We ran HISS on Ga on Al's site near the interface of amorphous Al2O3 on amorphous InGaZn4O7 (2.0 Å into the amorphous Al2O3 from interface 1, at a site bonded to 4 O, Fermi level at the VBM of amorphous InGaZn4O7, against α-Ga and fcc Al) (remark: one site in one model; a hybrid's energy for a metal is a doubtful reference; not checked against measurements) and found that its formation energy for a defect charge of 0 is 3.05 eV. We ran optB88-vdW//rev-vdW-DF2 on P2 adsorbed on Al/Sc-terminated Al3Sc(111) (remark: the same calculation in rev-vdW-DF2 missed its lab check) and found that its formation energy relative to PH3(g) and H2(g) is -1.98 eV. We ran DFT-r2SCAN on one added water molecule (whole or as two hydroxyls) in amorphous In-Ga oxide (In:Ga = 2:1) (at a site beside a void where it rests at charge 0 as two hydroxyls, with O bonded to In at 2.16 Å, In at 2.20 Å, In at 2.46 Å, and O bonded to Ga at 2.07 Å, Ga at 2.09 Å, In at 2.38 Å, Fermi level at the conduction band minimum, against water vapour) (remark: a learned potential made the glass; not checked against measurements, and a related check on crystals missed; without dispersion; one site in one model) and found that its energy of formation for charge state 0 is -1.59 eV. When N on O's site in amorphous InGaZnO4 (at an O site originally bonded to Ga at 1.84 Å, Zn at 1.96 Å, In at 2.19 Å, Fermi level at the conduction band minimum, against ½N2 and ½O2) is calculated with HSE06 (relaxed in HSE06) (remark: a learned potential made the glass; not checked against measurements, and a related check on crystals missed; one site in one model; includes a lasting rearrangement of the glass), the energy of formation for charge state +1 is 5.70 eV and the energy of formation for charge state -1 is 4.00 eV. When CH3CC adsorbed on N-terminated ε-TaN(10-11) is calculated with rev-vdW-DF2 (remark: this method missed its lab check), the formation energy relative to CH4(g) and H2(g) is 2.26 eV. We ran HISS on F_O in amorphous In-Ga oxide (In:Ga = 3:1) (O site, d(O–Ga) = 1.81, 1.99 Å and d(O–In) = 2.10 Å in the pristine structure, EF = E_CBM, chemical potentials from ½F2 and ½O2) (remark: a learned potential made the glass; not checked against measurements; one site in one model) and found that its energy of formation for charge state +1 is -0.66 eV. We ran HISS on an interstitial O2 molecule in amorphous Ga-Zn oxide (Ga:Zn = 1:2) (at a site beside a void where it rests at charge 0 as a triplet O2 molecule, with O bonded to no metal, and O bonded to no metal, Fermi level at the conduction band minimum, against O2 gas) (remark: a learned potential made the glass; not checked against measurements, and a related check on crystals missed; without dispersion; one site in one model) and found that its energy of formation for charge state 0 is 0.30 eV, its energy of formation for charge state -1 is -0.74 eV and its energy of formation for charge state -2 is -1.89 eV. When cyclic C(C)CHCHCHCH adsorbed on the Ir(111) surface is calculated with RPBE//rev-vdW-DF2 (remark: the same calculation in rev-vdW-DF2 missed its lab check), the formation energy relative to CH4(g) and H2(g) is 7.98 eV. When Al(CH3CH(CH2)CH3)3Br* on γ-TiAl(110) with Al termination is calculated with rev-vdW-DF2 (remark: this method missed its lab check), the E_form using solid Al and HBr, CH4 and H2 gases as references is 5.14 eV. When NH/IrAl(110) with mixed Al/Ir termination is calculated with optB88-vdW//rev-vdW-DF2 (remark: the same calculation in rev-vdW-DF2 missed its lab check), the formation energy relative to NH3(g) and H2(g) is -0.20 eV. We ran optB88-vdW//rev-vdW-DF2 on cyclo[CH2CHCHCHCHCH] adsorbed on Mo/Si-terminated tetragonal MoSi2(110) (remark: the same calculation in rev-vdW-DF2 missed its lab check) and found that its formation energy relative to CH4(g) and H2(g) is 5.24 eV. We ran optB88-vdW//rev-vdW-DF2 on CH2C(C)C(CH2)O adsorbed on the Ru(10-11) surface (remark: the same calculation in rev-vdW-DF2 missed its lab check) and found that its formation energy referenced to gas-phase CH4, H2O and H2 is 4.07 eV.